DFT results

BiSb₃Se₂Te₄, substitutional Ge on the Sb site (site 2 of 3) in a sheet, 1 in 6
functional: GGA-PBE
work function φ: 5.06 eV

BiSbSe₂Te, substitutional I on the Te site in a sheet, 25% I
functional: GGA-PBEsol
geometric thickness (center to center of the outermost atoms): 7.222 Å
mean distance between the dopant and its 6 nearest neighbours: 3.272 Å
relative change in area per atom: 2.615 %

rhombohedral CSi₃(112̄0) surface (R3m), 5.1 Å film
functional: PET-OMAD-S (machine-learned potential)
surface energy: 1.18 J/m^2

YInAl6O12 (P1)
functional: r²SCAN
cell volume per atom: 10.8 Å^3/atom

orthorhombic Li₂Ga (Cmcm)
functional: vdW-DF2
density of states N(E) averaged over approximately EF ± 0.4 eV: 0.249 states/eV per atom

monoclinic Ag₄Al₃InTe₈ (C2)
functional: HSE06@PBE
theoretical electronic band gap: 1.64 eV

rhombohedral In₂TeSe (R3m), 2D form, 2 layers
functional: PW91
conduction-band effective mass: 0.14 m0

phenacite-type germanium nitride(0001) surface, 7.8 Å film
functional: GGA-PBE
avg. NN distance rNN: 1.825 Å
extent of the slab's atomic coordinates along the surface normal: 6.946 Å
shortest interatomic contact: 1.757 Å

triclinic Sb₄SeTe₅ (P1), neutral Te antisite on the Sb site (site 3 of 4), 30-atom cell, from the pure elements
functional: GGA-PBE
formation energy E_f: 0.95 eV

monoclinic Ga₂AlAs₃ (Pm)
functional: GGA-PBEsol
cell volume per atom: 23.0 Å^3/atom

rhombohedral InGaSe₂ (R3m)
functional: HSE06@PBE
theoretical electronic band gap: 0.96 eV

cubic ZrPtSi(110) surface (F4̄3m), 10.8 Å film
functional: GLLB-SC
theoretical lowest direct bandgap: 0.437 eV